Computed values

At the r²SCAN level, Ba1 Sb1 Zr1 (space group P4/nmm, No. 129) shows a formation energy from the elements of -0.83 eV per atom.
At the PBEsol level, Ta2NbB6 (space group P6/mmm) shows a G of 216 GPa and an E of 527 GPa.
At the r2SCAN+U level, NiAl2TiO6 (space group R3) (remark: the magnetic order is undecided) shows a maximum on-site magnetic moment of 1.68 μ_B, a magnetization of 0.25 T and a ferromagnetic stabilization energy relative to the lowest competing magnetic order of 0.0 meV per magnetic atom.
At the B3LYP level, Al1 Cu16 Ge7 Nd1 S32 Zn7 (space group Cm, No. 8) shows a theoretical density of 4.08 g/cm^3 and an energy above the convex hull of competing phases of 30 meV/atom.
According to HSEsol, Mg5 O4 Te1 (space group C2, No. 5) has a total magnetic moment per atom of 0.00 Bohr magnetons per atom.
According to HSE06, N3 O10 V1 (space group P2_1/c, No. 14) has a calculated smallest direct band-gap energy Eg,dir of 4.78 eV.
According to rev-vdW-DF2, rhombohedral Bi2Se3 (space group R-3m, No. 166) has a theoretical density of 7.49 g/cm^3 and an energy above the convex hull of competing phases of -69 meV/atom. In the lab, it shows a density of 7.7 g/cm³ (293 K).
According to HSE06, Be1 Mg2 Te4 Zn1 (space group I-4, No. 82) has a formation energy from the elements of -0.78 eV per atom.